Q: What does binary-encounter-Bethe (BEB) theory on Hartree-Fock orbitals with an ωB97M-V threshold give for gaseous Ti(O)H2 (name: dihydridooxotitanium) (remark: not checked against measurements; Hartree-Fock's electronic state may differ from DFT's)?
A: The total electron-impact ionization cross section at 12 eV is 0.153 Å², the total electron-impact ionization cross section at 15 eV is 0.937 Å², the total electron-impact ionization cross section at 20 eV is 2.44 Å², the total electron-impact ionization cross section at 30 eV is 4.25 Å², the total electron-impact ionization cross section at 50 eV is 5.57 Å² and the total electron-impact ionization cross section at 70 eV is 5.88 Å².

Q: What does ωB97M-V/SMD//B3LYP-D4 give for the aqueous cleavage of the Si-O bond of Si(OSi(OH)3)2(OH)-OSi(OH)3 (a cluster model of SiO2) by HF (with 3 extra explicit water molecules and 1 M etchant, via an associative route) (remark: this method missed its lab check; the change with temperature is unreliable)?
A: The Gibbs energy barrier at 80 °C (largest rise from the reactants or any minimum reached first) is 73.6 kJ/mol and the log10 of the Eyring rate per bond in s⁻¹ (80 °C, 1 mol/L of etchant) is 2.0.

Q: What does LAK on r²SCAN geometries give for a Zn atom (neighbours O at 1.89, 1.91, 1.93 and 2.08 Å; nearest metal Ga at 2.78 Å; 4.06 Å from the defect) at an O vacancy (charge +1; the missing O was bonded to 2 In and 1 Ga; nearest metals Ga at 1.8 Å, In at 2.0 Å, In at 2.5 Å, Ga at 3.5 Å and In at 3.5 Å) in amorphous InGaZnO4 cooled from the melt at 270 K/ps (remark: not checked against measurements; a learned potential made the glass; the isotropic part lacks core polarization; this form is never the stable one in HSE06)?
A: The isotropic ⁶⁷Zn hyperfine coupling is 9.4 MHz, the principal ⁶⁷Zn hyperfine value (smallest in size) is 8.5 MHz, the principal ⁶⁷Zn hyperfine value (middle in size) is 8.7 MHz and the principal ⁶⁷Zn hyperfine value (largest in size) is 10.9 MHz.

Q: What does harmonic transition-state theory on rev-vdW-DF2 give for H2* + Cl* → HCl* + H* on an Si-terminated tetragonal-phase WSi2(112) slab (remark: this method missed its lab check on barriers)?
A: The log10 of the forward rate constant in s⁻¹ (200 °C, per site at unit coverages) is -2.6, the log10 of the forward rate constant in s⁻¹ (300 °C, per site at unit coverages) is -0.6, the log10 of the forward rate constant in s⁻¹ (400 °C, per site at unit coverages) is 0.9 and the log10 of the backward rate constant in s⁻¹ (300 °C, per site at unit coverages) is 8.5.

Task: estimate the LDA result for Ge-doped layered hexagonal AlN with charge-compensating cation vacancies (Ge on 12.5%, vacancies on 4.17% of cation sites), layers held flat (relaxed lattice parameters and positions (zero stress), one Al40Ge6N48 SQS, no configurational averaging) (remark: not checked against measurements).
Answer: energy relative to the wurtzite phase 190.1 meV per formula unit

Task: estimate the r²SCAN+rVV10 result for the reaction O-H* + butanal → O-(butanal·H)* on a-SiO2 slab with 4.1 surface OH per nm² (A = 1.45 nm² per cell) (remark: one patch of a glass that a learned potential made; the slab has a lower form).
Answer: H-O distance at the transition state (a bond that the reaction forms) 1.02 Å, C-O distance at the transition state (a bond that the reaction forms) 2.07 Å, O-H distance at the transition state (a bond that the reaction breaks) 1.63 Å, lower bound on the transition state's imaginary frequency 307 cm-1 and zero-point correction to the transition-state energy (relative to the separated reactants) 0.01 eV

Q: What does r²SCAN+rVV10 give for zb-Al0.67Sc0.33N:Mg,Ti with Mg on 8.33% and Ti on 8.33% of cation sites (relaxed lattice parameters and positions (zero stress), one Al24Sc16Ti4Mg4N48 SQS, no configurational averaging) (remark: not checked against measurements)?
A: The lattice constant a is 4.577 Å.

Task: estimate the rev-vdW-DF2 result for an ordered monolayer of the amine C10H6F17N (R-NH2 → RNH2*, R = 1H,1H,2H,2H-perfluorodecyl) on pristine (-111) facet of monoclinic-phase HfO2 (remark: not checked against measurements; a small difference, which magnifies errors).
Answer: reaction energy per added molecule (on going from 2.29 to 3.44 per nm², negative if favourable) -1.3 eV

Task: estimate the r²SCAN-D4//ωB97X-D3(BJ) result for the gas-phase dissociative electron attachment e⁻ + Ta(SiH3)Cl4 → Ta(SiH3)Cl3 + Cl⁻ (remark: not checked against measurements).
Answer: thermochemical threshold energy at 0 K 0.41 eV

Task: estimate the LC-ωPBE-D3(BJ)/SMD//B3LYP-D4 result for the rupture of the B–O bond of BF2-OSi(OH)3 (a molecular model of borosilicate glass) by the HF2⁻ anion in water (with 3 extra explicit water molecules and 1 M etchant, via an associative route) (remark: this method missed its lab check; no saddle was found, so a constrained structure stands in for it).
Answer: Gibbs energy of the first transition state relative to the separated reactants (B-F forms and H transfer, 25 °C) 10.6 kJ/mol and Gibbs energy of the second transition state relative to the separated reactants (B-O breaks and 2 H transfers, 25 °C) 49.3 kJ/mol

Q: What does harmonic transition-state theory on r²SCAN+rVV10//rev-vdW-DF2 give for *SiBr3CH3 → *SiBr3 + *CH3 on the Si-terminated (10-12) facet of TaSi2 (remark: the same calculation in rev-vdW-DF2 missed its lab check on barriers; only an estimate, as no saddle converged; further bonds break past the saddle)?
A: The log10 of the forward rate constant in s⁻¹ (200 °C) is -3.9, the log10 of the forward rate constant in s⁻¹ (300 °C) is -0.9, the log10 of the forward rate constant in s⁻¹ (400 °C) is 1.3, the log10 of the backward rate constant in s⁻¹ (300 °C, per site at unit coverages) is -6.5 and the log10 of the reaction probability per collision from the gas (300 °C) is -13.6.

Q: What does HSE06 give for a vacancy of Zr in HfZrO4 (Pc) (net spin 0 μB at charge -2 and 1 μB at charge -3, in a metastable form at charge -3) (remark: a lower electronic state was found; one charge is never the lowest (negative U); such values missed their lab check)?
A: The relaxation energy (charge -2, from the geometry of charge -3) is 2.85 eV.